Computed values

Sn5PbO8 (P-1) by RS-DDH => calculated band gap 2.19 eV
Cu2In3 (P-3m1), on the lattice of Pd2In3 by r²SCAN => mean NN distance 2.757 Å, average distance from the Cu site to its 11 nearest neighbors 2.895 Å
ordered KSe0.75S0.25 (P3m1) by MS2 => ΔEf -1.04 eV/atom
Ca6SnSe2S6 (Fm-3m) by PET-OMat-S (machine-learned potential) => longitudinal wave velocity of the polycrystalline aggregate 5.412 km/s, transverse acoustic velocity vT in polycrystalline form 3.233 km/s, Debye characteristic temperature from elastic data 361.1 K
SrLi2SiSSe3 (Cm) by GW (G₀W₀@r2SCAN) => calculated direct gap Eg,dir 3.740 eV
MgYIr2Ga2 (P-3m1), -1% biaxial strain in the (0001) plane by PBEsol => average volume per atom 17.1 Å³/atom
MgBeSn2P2As2 (P1), +2% biaxial strain in the (001) plane by PET-OMat-S (machine-learned potential) => average volume per atom 24.5 Å³/atom
In2BiSbS2 (Cm), -3% uniaxial strain along [010], other dimensions held by HSE06+D3(BJ) (remark: without LO-TO splitting) => highest phonon wavenumber at q = 0 (without LO–TO splitting) 288 cm^-1
K2Mg3GeP4 (C222) by PBEsol => bulk modulus B 26 GPa
Mo2Pt3Ag3 (Amm2) by PBEsol => Debye characteristic temperature from elastic data 263.3 K
ordered CsK0.5Rb0.5AuP (Pm), at 8 GPa by HISS+SOC => calculated direct gap Eg,dir 1.241 eV
IrCu2Al (F-43m) by vdW-DF-C09 => DOS within ~0.2 eV of EF 0.348 states/eV per atom, average band velocity magnitude at EF 7.331 10⁵ m/s
ordered Sr0.5Ba0.5CuAs (P-3m1) by BEEF-vdW => DOS within ~0.2 eV of EF 0.086 states/eV per atom
ordered GaP0.25As0.5Sb0.25 (P-42m) by GFN1-xTB (tight binding) => bulk modulus B 60 GPa
LaGa3Al4 (P4/mmm) by LDA => DOS within ~0.2 eV of EF 0.408 states/eV per atom
NaBiTi2O6 (R3) by WC (remark: doubtful: it includes the strain energy of another functional's geometry) => ΔEf -2.57 eV/atom
NaGaSeTe (I212121) by MN12-SX => calculated direct gap Eg,dir 2.560 eV
fcc Ir (Fm-3m), +1.6% biaxial strain in the (111) plane by HSEsol => DOS within ~0.2 eV of EF 0.744 states/eV per atom, average band velocity magnitude at EF 9.280 10⁵ m/s
ordered Ba2Zn0.75Cd0.25 (C2/m) by PET-MAD-S 1.6 (machine-learned potential) => transverse acoustic velocity vT in polycrystalline form 1.467 km/s, Debye characteristic temperature from elastic data 137.2 K
TaNb3P2N2 (Cm) by r2SCAN+rVV10 => energy relative to the composition-weighted average of TaNb3P4 and TaNb3N4 in their Cm forms 261.9 meV atom⁻¹
TiIrPt2 (P4/mmm) by PBEsol => directionally averaged resistivity–mean free path product 10.94 10⁻¹⁶ Ω m², resistivity–mean free path product in the basal plane 12.45 10⁻¹⁶ Ω m², ρλ figure of merit for c-axis transport 8.798 10⁻¹⁶ Ω m², Poisson's ratio νH in the Hill approximation 0.269, longitudinal wave velocity of the polycrystalline aggregate 5.260 km/s, transverse acoustic velocity vT in polycrystalline form 2.956 km/s
ordered In0.6Ga0.2Al0.2Sb (R3m), +4.5% shear strain between [0001] and [1-100] by HSE12s+SOC (remark: doubtful: so small a gap may close between the k-points) => calculated band gap 0.10 eV
Ba2AgAu4Sb3 (P-4m2) by rev-vdW-DF2 => average volume per atom 26.7 Å³/atom
Zr2CN (P63/mmc), on the lattice of Nb2CN by rSCAN => DOS within ~0.2 eV of EF 0.318 states/eV per atom